- orthorhombic silicon carbodiimide nitride (Aea2), bismuth substituting for carbon, Δμ_Bi = 0 eV, Δμ_C = 0 eV, relative to the elemental phases: r2SCAN with HSE06 band edges (remark: the host itself is unstable; the chemical potentials are unsure; not converged with the cell's size; not checked against measurements) formation energy with Fermi level at valence band top (charge -1) 6.71 eV, formation energy with Fermi level at valence band top (charge -2) 11.35 eV, formation energy with Fermi level in mid gap 3.83 eV
- the reaction Ru(acac)* → Ru* + acac* on Al/Ru-terminated RuAl(110), acac: acetylacetonate: optB88-vdW//rev-vdW-DF2 (remark: the same calculation in rev-vdW-DF2 missed its lab check) activation barrier from the adsorbed reactant 0.48 eV
- amorphous Ga-Zn-O with Ga:Zn = 2:1, Zn atom (bonded to 4 O; 3.34 Å from the defect) at interstitial H (charge +1; as a hydroxyl; nearest metals Ga at 2.4 Å, Zn at 2.5 Å, Ga at 2.5 Å, Ga at 2.6 Å and Zn at 3.3 Å): r²SCAN (remark: such values missed their lab check; a learned potential made the glass; the sign means little, as η is near 1) quadrupole coupling C_Q of ⁶⁷Zn -19.1 MHz, field-gradient asymmetry η 0.94
- reaction Si2H6* → SiH3SiH2* + H* on Si-terminated IrSi(011) (axes b < a < c) precovered with 5.1 F per nm², 1.57 nm² surface supercell: rev-vdW-DF2 (remark: this method missed its lab check on clean surfaces' barriers; the clean surface's value is doubtful) energy of the transition state less that on the clean surface, both relative to the gas -0.50 eV
- hydroxylated (001) surface of monoclinic HfO2 with 7.6 bridging OH groups per nm², Mg atom (in C5H5Mg; bonded to 5 C, and to 3 O of the surface) of the adsorbed product of the step O-H* + MgCp2 → O-Mg(C5H5)* + CpH, adsorbate coverage of 0.95 per nm²: r2SCAN+rVV10 (remark: the product may have lower forms) shortest bond length Mg-C 2.34 Å, longest bond length Mg-C 2.40 Å, shortest bond length Mg-O (to the surface) 2.00 Å, longest bond length Mg-O (to the surface) 2.03 Å, height above the adsorbate-free surface's top heavy atom 0.9 Å
- a single Fe adatom at a B step (with a triangular microfacet) of Cu(111): r2SCAN+rVV10 (remark: this method missed its lab check on metal adatoms) adsorption energy at the step's foot, from the free atom (negative if bound) -3.832 eV
- oxygen vacancy near the a-SiO2/β-Ga2O3(010) interface, 3.7 Å into the β-Ga2O3 layer from interface 1, site with 3 gallium neighbours: HISS (remark: one site in one model; a metastable level in HSE06; the same calculation in HSE06 missed its lab check) transition level above valence band of β-Ga2O3 (+2/+1) 4.13 eV, transition level above valence band of β-Ga2O3 (+1/0) 3.58 eV
- clean Ru(0001), band of the rock of CH3 bonded to N (mixed with the antisymmetric N-C stretch of CH3 bonded to N; the 3rd highest in wavenumber of 3 such; 2 modes per cell) at the reacting site before the step SiMe3* → SiMe2* + Me* (earlier: SiMe3(NMe2) dissociates at its bond to NMe2), 1.0 nm² supercell: rev-vdW-DF2 (remark: not checked against measurements) infrared intensity (per cell, field normal to the surface) 0.0 km/mol
- fully passivated Si(100)-2×1 with one NH2 on each dimer atom along one side of the row and one H on each along the other, band of the scissor of NH2 bonded to Si (2 modes per cell) at the reacting site before the step N-H* + Hf(NEtMe)4 → N-Hf(NEtMe)3* + HNEtMe, 1.2 nm² supercell: rev-vdW-DF2 harmonic wavenumber (intensity-weighted mean) 1525 cm-1
- short-circuited IrAl(110)/wurtzite ZnO(0001)/IrAl(110) capacitor, 8 cation layers thick, CsCl-type IrAl strained to match the film, abrupt interfaces, single domain: LDA on r2SCAN+rVV10 geometries (remark: the same calculation in HSE06 missed its lab check; the electrode is strained by up to 6.5%; an electrode reconstructed; a band edge is near the Fermi level in r2SCAN+rVV10, so carriers may spill into the film) electron barrier (interface that the polarization points away from) -0.70 eV, electron barrier (interface that the polarization points toward) -0.40 eV, hole barrier (interface that the polarization points away from) 1.46 eV, hole barrier (interface that the polarization points toward) 1.16 eV
- non-crystalline TiSi2O6, one CO molecule, guest in the most stable position of one cell, its centre 2.92 Å from the nearest atom of the empty glass, nearest guest–host pair C–Ti at 2.50 Å: PBE0-D3(BJ) on r2SCAN+rVV10 geometries (remark: not checked against measurements; a learned potential made the glass; bonds of the glass change) solution energy (from the free gas, negative if bound) -0.24 eV
- bixbyite indium oxide, silver substituting for indium, In site with O coordination number 6 and average bond distance 2.18 Å, supercell moment 1 μB for charge +1, 0 μB for charge 0, metastable atomic arrangement for charge 0: HISS (remark: such barriers missed their lab check, and real ones can be far lower) classical capture barrier from the configuration-coordinate curves (electron capture at charge +1) 0.35 eV, Marcus capture barrier (electron capture at charge +1) 0.46 eV
- wurtzite AlN (P63mc), Li on Al's site next to S on N's site, charge +2, spin 3/2, about C3v symmetry, nucleus: Al with 4 N at 1.87 to 1.89 Å, 1.89 Å from the atom with the most spin, mean of 6 alike: HSE (remark: the ground state is unsure; the isotropic part lacks core polarization) principal ²⁷Al hyperfine value (smallest in size) -8.63 MHz, principal ²⁷Al hyperfine value (middle in size) -9.46 MHz, principal ²⁷Al hyperfine value (largest in size) -9.56 MHz
- single Ni adatom on a free-standing MoS2 (2H) monolayer at 2% biaxial compression: rev-vdW-DF2 (remark: not checked against measurements) formation energy when neutral (from fcc Ni) 1.53 eV
- rock-salt MgO with 2 B on Mg sites and 2 N on O sites in a 16-formula-unit supercell, lowest arrangement found, stress-free, space group Cc, pseudocubic axes a ≤ b ≤ c, single domain at 0 K and fixed strain: DFT-LDA (remark: not checked against measurements; the rock-salt cell is probably only metastable; r2SCAN+rVV10 misses the rise in permittivity seen in real (Be,Mg)O films) permittivity between fields of ±1 MV/cm (along c) 10.3, polarization induced by 1 MV/cm (along c) 0.82 μC/cm², energy density stored at 1 MV/cm (along c) 0.41 J/cm³
- α-quartz SiO2(10-10) with 7.6 vicinal silanols per nm², etch step (*O)3SiF + HF(g) + NH3(g) → (*O)2SiF2 + *OH + NH3(g) (HF breaking the Si-O back bond, with NH3 as the proton's relay), 1.31 nm² cell: HSE06-D3(BJ)//r2SCAN+rVV10 with a CCSD(T) cluster correction (remark: not checked against measurements; a proton is already shared or passed in the adsorbed state; the reference surface relaxed to a lower form) co-adsorption energy of both molecules before reaction (negative if bound) -1.81 eV
- pristine (110) face of NiAl, ordered monolayer of the alkyne C10H18 (R-C≡CH → RCC* + ½ H2, R = octyl), grafting density 4.33 molecules/nm², 1 per simulation cell: optB88-vdW on rev-vdW-DF2 geometries (remark: not checked against measurements) reaction energy per molecule (from the uncoated surface and the gas, negative if favourable) -2.01 eV
- clean Rh(111), O atom (bonded to W, and to Rh of the surface) of intact adsorbed WOCl4, adsorbate coverage of 1.01 per nm²: r2SCAN+rVV10 (remark: partly dissociated, with a bond stretched by over 18%; at best metastable, as a reacted form is lower) bond length O-W 1.74 Å, bond length O-Rh (to the surface) 2.13 Å, height above the adsorbate-free surface's top heavy atom 2.2 Å
- zircon (ZrSiO4), nitrogen substituting for oxygen, charge +2, spin 1/2, about C1 symmetry, nucleus: O with 1 Si at 1.60 Å and 2 Zr at 2.16 to 2.32 Å, 2.8 Å from the atom with the most spin: r2SCAN on HSE06 geometries (remark: a lower, rearranged state exists) quadrupole coupling eQVzz/h of ¹⁷O -2.51 MHz, net spin on the atom (in its Voronoi cell) 0.030 electrons
- a shorted capacitor of wurtzite ZnO (0001) between W(110) electrodes, 8 cation planes thick, bcc W strained to fit the film, single domain: r2SCAN+rVV10 (remark: not checked against measurements; an interface reacted; a band edge is near the Fermi level in r2SCAN+rVV10, so carriers may spill into the film) out-of-plane polarization in the film's middle as a share of the bulk's 101 %
- zinc-blende ZnSe (F-43m), Pt on Zn's site: DD-RSH-CAM emission width at 300 K (hole capture at charge -1) 0.29 eV
- bare monoclinic ZrO2(001), ordered monolayer of the amine C18H39N (R-NH2 → RNH2*, R = octadecyl), 3.73 molecules per nm², 1 per cell: BEEF-vdW on rev-vdW-DF2 geometries (remark: this kind of calculation missed its lab check; such changes were mostly too negative; the surface may rebuild to a lower form) change in work function on coating (the step in the vacuum level, with no band bending) -2.29 eV
- amorphous Ga2O3 (a-Ga2O3), O atom (bonded to 3 Ga at 1.86 to 2.01 Å), sample 5, generated by quenching, no defect introduced: r2SCAN with semicore states (remark: such values missed their lab check; a learned potential made the glass) quadrupole coupling C_Q of ¹⁷O 6.99 MHz
- the aqueous cleavage of the Si-N bond of Si(NH2)F2-NHSiH3 (a cluster model of silicon nitride) by HF with HCl, 3 further explicit waters, etchant at 1 mol/L, its parts already together, associative path: r2SCAN-D4/SMD//B3LYP-D4 (remark: this method missed its lab check) Gibbs energy of the fourth transition state relative to the separated reactants (Si-N breaks and H transfer, 25 °C) -55.2 kJ/mol, Gibbs energy of the product complex relative to the separated reactants (25 °C) -109.9 kJ/mol
- Sb in place of one Sc atom in the top plane of the Sc-terminated ScSi(010) surface, axes c < a < b, Sb relaxes off the site: RPBE on rescaled rev-vdW-DF2 geometries (remark: the same calculation in rev-vdW-DF2 missed its lab check on pure metals; metastable, as the impurity lies lower away from the site) substitution energy (Sb taken from gaseous SbH3 minus 3/2 H2, Sc returned to solid Sc) 0.81 eV, segregation energy (from the like site 4.8 Å deep, negative if this site is favored) -1.35 eV
- product complex of the gas-phase silylation Co(Me-amd)2 + SiH4 → Co(Me-amd)(SiH3) + HMe-amd, quartet; HMe-amd: N,N'-dimethylacetamidine, Me-amd: N,N'-dimethylacetamidinate: PW6B95-D3(BJ)//ωB97X-D3(BJ) (remark: not checked against measurements) enthalpy at 298 K relative to the separated reactants 3.4 kJ/mol
- amorphous InGaZnO_x (In/Ga/Zn molar ratio 2/1/3), In atom (neighbours O at 2.12, 2.17, 2.17, 2.23, 2.32 and 2.53 Å; nearest metal In at 3.26 Å; 5.07 Å from the defect) at an O vacancy holding one H (charge 0; as H on metal; the missing O was bonded to 1 In and 2 Zn; nearest metals Zn at 1.9 Å, In at 2.2 Å, Zn at 2.2 Å, In at 2.8 Å and Zn at 3.1 Å): LAK on r2SCAN geometries (remark: a learned potential made the glass; it may ionize in a larger cell; this form is never the stable one in HSE06) net s spin on the atom (in its PAW sphere) 0.002 electrons, net p spin on the atom (in its PAW sphere) 0.000 electrons, net d spin on the atom (in its PAW sphere) 0.000 electrons
- free-standing (001) slab of polar orthorhombic (Pca21) Hf0.5Zr0.5O2 with 6 cation layers, polar axis ∥ c, Hf–Zr alternating planes, 1×2 cell, 2(OH⁻ on +P face + H⁺ on −P face), 1 Be on Hf and 1 V_O per 53 Å² cell, dopants at the +P surface, in its outermost cation layer: r2SCAN on r2SCAN+rVV10 geometries (remark: not checked against measurements; includes a lasting rearrangement of the host; sensitive to the arrangement of H) change on doping in the vacuum-level step (polarization's positive face minus polarization's negative face) 0.17 eV
- Si3H8 adsorbed on Si-terminated MnP-type RhSi(011) (axes b < a < c) precovered with 8.8 Cl per nm², 1.58 nm² cell: rev-vdW-DF2 (remark: this method missed its lab check on clean surfaces; an adsorbed state may be short-lived; it may split as it lands) change in adsorption energy from the clean surface (positive if weaker) 0.42 eV
- Zr diffusion along the coincident-site Rh(111)/SiO2(0001) heterointerface (O-terminated α-quartz SiO2), 13:4 coincidence cell, rotation angle 13.9°, SiO2 strained by -1.5% and -1.5%: GGA-PBEsol (remark: the same calculation in r2SCAN missed its lab check; an idealized interface; metastable, as the host can rebuild around the defect) migration barrier of the pair of substitutional Zr and a vacancy on Rh sites (along [-101]) 2.33 eV, migration barrier of the pair of substitutional Zr and a vacancy on Rh sites (along [1-21]) 2.33 eV, migration barrier of the Zr interstitial or interstitialcy (along [-101]) 1.96 eV, migration barrier of the Zr interstitial or interstitialcy (along [1-21]) 1.96 eV
- cubic Y2O3 (Ia-3), Zr on Y's site next to interstitial O, charge 0, spin 1/2, on the Y site with 6 O at a mean 2.28 Å, about C1 symmetry, nucleus: O with 4 Y at 2.23 to 2.32 Å, 2.82 Å from the atom with the most spin: r2SCAN on HSE06 geometries (remark: this charge is never the stable one) quadrupole coupling eQVzz/h of ¹⁷O -0.77 MHz, net spin on the atom (in its Voronoi cell) 0.033 electrons
- amorphous InGaZnO_x (In/Ga/Zn molar ratio 1/3/6), O atom (bonded to 1 In, 1 Ga and 2 Zn; 3.15 Å from the defect) at an O vacancy holding two H (charge +2; as one H on metal and a hydroxyl; the missing O was bonded to 3 In and 1 Zn; nearest metals In at 2.2 Å, In at 2.4 Å, Zn at 2.5 Å, In at 3.1 Å and In at 3.2 Å): LAK on r2SCAN geometries (remark: such values missed their lab check; a learned potential made the glass) quadrupole coupling C_Q of ¹⁷O -1.21 MHz